Calculated properties

Compound & System & Method & Remark & Maximum restoring force on OH [eV/Å] & OH height relative to its initial position at maximum force [angstrom] & Polar angle of the OH flight direction upon escape from the surface [degrees] & Parallel kinetic energy E$_{∥}$ of OH on clearing the surface [eV] & E$_{kin}$ (rot. + vib.) of the outgoing OH as it escapes the surface [eV] & Instantaneous kinetic energy of the substrate atoms as the OH breaks clear [eV] \\
\hline
non-crystalline SiO$_{2}$ with 2.1 O–Si(CH3)3 and 2.1 OH per nm² & recoil ejection of OH from the surface, single trajectory, recoil energy 8.33 eV, whole OH group kicked along the outward surface normal, 1 O–Si bond to the surface, group's O atom 4.09 Å below the topmost atom, 1.45 nm² cell, 0 K & r²SCAN molecular dynamics & may be off, as the trajectory didn't conserve energy well; a learned potential made the glass & 4.02 & 0.95 & 48 & 0.05 & 0.02 & 0.83 \\